Simulation summary

With r²SCAN, we obtain for MnZn15Ge16P32 (I-4) an enthalpy of formation of -0.28 eV atom⁻¹. With r²SCAN, we obtain for Ag16BiIn15Se16S16(20-3) (C2, #5) a surface energy per unit area of 0.37 J m-2. Calculations on the (11-1) surface of SnIr2O6 (C2/m) with r2SCAN+rVV10 yield a surface energy per unit area of 1.87 J m-2. Calculations on ordered Hf0.8Zr0.2N(001) (I4/m, #87) with RPBE (remark: on (001), O next to Hf, H to N) yield a final-state energy EFS for H2O dissociation (adjacent fragments, RPBE) of -0.57 eV. Calculations on Sr2TmTaO6 (strontium thulium tantalum oxide) (P21/c, #14) with r²SCAN yield a density of 7.46 g/cc and a formation energy with respect to competing phases of -58 meV/atom. With r²SCAN, we obtain for Pd4Si (palladium silicide) (Cmmm, #65) an elastic shear modulus of 57 GPa and an elastic modulus of 154 GPa. Measurements on Pd4Si (amorphous) find a shear modulus of 34.3 GPa and a Young's modulus of 87 GPa. Calculations on MgHfN2 (magnesium hafnium nitride) (R-3m, #166) (no spin) with r²SCAN yield an enthalpy of formation of -1.67 eV atom⁻¹. With r²SCAN, we obtain for MgGa2SnN4 (magnesium gallium tin nitride) (Pmn21, #31) a density of 5.59 g/cc, a formation energy with respect to competing phases of 21 meV/atom and an E_coh of 4.28 eV atom⁻¹. Calculations on scandium monogermanide(101) (Cmcm, #63) with r2SCAN+rVV10 yield a surface energy per unit area of 1.28 J m-2. With r2SCAN+rVV10, we obtain for the (110) surface plane of Nb-Ga compound Nb3Ga (P42/n, #86) a work function φ of 4.11 eV. Calculations on ordered Mg0.25Hg0.75Se (P-43m, #215) with the study of doping limits (r2SCAN+rVV10, against HSE06's band edges) yield an n-type doping limit below the conduction band minimum of -0.57 eV, a p-type doping limit above the VBM of 0.07 eV and a minimum of the electron and hole doping limits of -0.57 eV. With r2SCAN+rVV10, we obtain for the (102) surface plane of MgHgZn2Se4 (magnesium mercury zinc selenide) (I-42m, #121) an ionisation energy of 6.00 eV.